Simulation summary

1. tetragonal CuFe2Rh3 [P4/mmm, no. 123]: r2SCAN mean Bader charge on iron atoms 0.71 e, mean Bader charge on rhodium atoms -0.52 e, mean Bader charge on copper atoms 0.15 e